Simulation summary

shorted FeCAP made of (001)-oriented Pca21 ZrO2 and W(110) electrodes, 8 cation planes thick, bcc W strained to fit the film, abrupt single-domain model, polarization counted from cubic fluorite, with 1/2 O removed for each outermost cation at its top interface, polarized toward the top interface
functional: RPBE on r2SCAN+rVV10 geometries
remark: not checked against measurements
Φ_n(top interface) − Φ_n(stoichiometric top interface): -0.54 eV

a shorted capacitor of polar (Pca21) ZrO2 (001) between Mo(110) electrodes, 8 cation planes thick, bcc Mo strained to fit the film, abrupt single-domain model, polarization counted from cubic fluorite, with 1/2 O added for each outermost cation at its top interface, polarized toward the top interface
functional: PBEsol on r2SCAN+rVV10 geometries
remark: not checked against measurements
Φ_n(top interface) − Φ_n(stoichiometric top interface): -0.01 eV